Calculated properties

Na3AgAu2C6 (C2/m) by HSE06 -> Debye characteristic temperature from elastic data 267.7 K
MgY2Cu2 (P4/mbm), lutetium incorporated on the yttrium sublattice (Lu(Y)), x_Lu = 25% by r2SCAN -> lattice parameter a 7.630 Å, c 3.637 Å, mean dopant-site bond length (CN = 6) 2.858 Å, volumetric strain based on volume per atom -1.740 %
BaSrSi (1 0 0) (Pnma), 12.6 Å thick film by HISS+SOC -> calculated minimum direct band gap 0.475 eV
TiP2S6 (R3) by LDA -> hole effective mass (harmonic mean over directions) 1.225 m_0